Simulation summary

With r²SCAN, we obtain for TlLaSe<sub>2</sub> [#166] a bulk modulus of 38 GPa.
Calculations on Rb<sub>2</sub>CdO<sub>2</sub> [#139] with r²SCAN yield a bulk modulus of 29 GPa.